Compound; Symmetry; Case; Method; Result
monoclinic ordered Hf₀.₅Ti₀.₅TaSi₄; P2, #3; -; LAK; density of states within about 0.4 eV of the Fermi level 0.246 states/eV per atom
orthorhombic Zr₂NbWS₈; Imm2, #44; -; DFT (LDA); density of states within about 0.4 eV of the Fermi level 0.347 states/eV per atom
monoclinic Mn₂Pd₃Ag₄Au₂; C2/m, #12; FM; SCAN+rVV10; "density of states within about 0.4 eV of the Fermi level 0.336 states/eV per atom; spin polarisation near the Fermi level -17.61 %; largest spin moment on one atom 4.235 μB"
orthorhombic W₆CoPtNi₄; Amm2, #38; -4.5% biaxial strain in (100), no Poisson relaxation; DFT (LDA); density of states within about 0.4 eV of the Fermi level 0.741 states/eV per atom
trigonal TaSn₄S₇Se₃; P3m1, #156; -; SCAN; density of states within about 0.4 eV of the Fermi level 0.178 states/eV per atom
orthorhombic ordered Ti₄Si₀.₅Ge₀.₅C₂S; Imm2, #44; at 16 gigapascals; vdW-DF3-opt2; density of states within about 0.4 eV of the Fermi level 0.328 states/eV per atom
hexagonal TaWMo₂Se₈; P6̄m2, #187; +3% biaxial strain in (0001), no Poisson relaxation; rev-vdW-DF2; "density of states within about 0.4 eV of the Fermi level 0.216 states/eV per atom; energy relative to the unstrained cell 23.66 meV/atom; mean in-plane stress, positive in tension 5.794 GPa"
triclinic Ta₄Nb₇; P1̄, #2; ε_biax = -1% in the (001) plane; DFT-PBEsol; "density of states within about 0.4 eV of the Fermi level 1.383 states/eV per atom; energy relative to the unstrained cell 2.021 meV/atom; mean in-plane stress, positive in tension -1.803 GPa"